Calculated properties

formula & system & method & remark & Fermi-level-independent charge state within the band gap of Si [e] \\
\hline
O dangling bond (backed by one Si) with added OH near the interface of SiO2 on Si(001) (model 2) & at a depth of 3.8 Å in amorphous SiO2 from interface 2 & HSE06 & one site in one model; shallow levels aren't counted; a lower structure may be missing & 0.00 \\